First-principles data

* Ga$_3$AsSb$_2$ (Imm2), (0 1 0) surface, t$_{film}$ = 19.3 Å: GGA-PBE mean distance to the closest neighbouring atom 2.563 angstrom, film thickness measured between the outermost atomic centers 17.65 angstrom, shortest nearest-neighbor distance 2.473 angstrom
* TiAgZn$_3$P$_4$ (P$\bar{4}$3m): r2SCAN meta-GGA unit-cell edge length a 5.625 angstrom
* GaAl3O6 (R3), neutral Ga vacancy, 40-atom cell, from the pure elements: GGA-PBEsol defect formation energy 9.07 eV
* δ-gallium monoselenide (P6$_3$mc): r²SCAN+D3(BJ) m$_e$* 0.14 m_0 [measured: GaSe (phase not stated): electron mass = 0.17 m_e (in the basal plane, direct-gap conduction band minimum)]
* ordered Cs$_{0.5}$Rb$_{0.5}$SbO$_3$ (Fm$\bar{3}$m), thallium atom occupying a rubidium lattice site (TlRb), on 1 of 4 sublattice sites: r2SCAN meta-GGA substitution energy E$_{sub}$ 1.77 eV
* tin(IV) oxide (SnO$_2$) (I4/m), neutral oxygen vacancy (VO) (site 2 of 2), supercell size: 36 atoms: PBE0@PBE calculated gap between the highest occupied and lowest unoccupied levels 2.239 eV
* ordered Hf$_{0.5}$Zr$_{0.5}$GeSi (F222): PET-OMat-S (machine-learned potential) ΔH$_{mix}$ relative to ZrGeSi (F222) and HfGeSi (F222) 0.336 meV atom⁻¹
* RuAu$_4$ (R$\bar{3}$m), biaxially strained by +1.5% in the (0001) plane ({111} in cubic notation): GGA-PBE unit-cell edge length a 2.916 angstrom, c 35.30 angstrom
* MnCuInAl (P4mm): GGA-PBE density of states within about 0.2 eV of the Fermi energy 0.429 states/eV per atom, average electron speed at the Fermi level 4.300 10⁵ m/s, spin polarisation in the vicinity of the Fermi level -5.66 %, highest spin magnetic moment among all atomic sites 2.733 μ_B
* Li$_2$BiAsO$_6$ (R3): MACE-MPA-0 (machine-learned potential) (remark: doubtful: the cell and its end members may not have kept one structure) ΔH$_{mix}$ relative to LiAsO$_3$ (R$\bar{3}$) and LiBiO$_3$ (R$\bar{3}$) 12.62 meV atom⁻¹
* Ag2CuSb (Pmn21): PET-OMat-S (machine-learned potential) volume 18.3 A^3/atom
* D019 Mg$_{0.75}$Cd$_{0.25}$, (0001) surface, t$_{film}$ = 10.2 Å: PW91 (remark: doubtful: it includes the strain energy of another functional's geometry) surface energy 0.54 J/m^2